crystal & space group & theory & calculated minimum vertical gap between the valence and conduction bands [eV] \\
\hline
C₂₂H₂₄CuN₄O₄ & P-1 & HSE06 & 3.94 \\
C₂H₁₀CeCl₃O₃ & P-1 & HSE06 & 4.64 \\